Simulation summary

* GaBe2CuS4 [I-4]: r²SCAN formation energy from the elements -0.95 eV per atom
* Cd4RhLu [F-43m]: r²SCAN calculated density 10.17 g/cc, cohesive energy (E_coh) 2.50 eV per atom, DOS at EF 0.039 per eV per atom
* GaLi3F6 [C2/m]: GGA-PBEsol calculated electronic band gap 6.42 eV
* VCoO4 [Cmmm]: r²SCAN volume per atom 9.0 Å^3/atom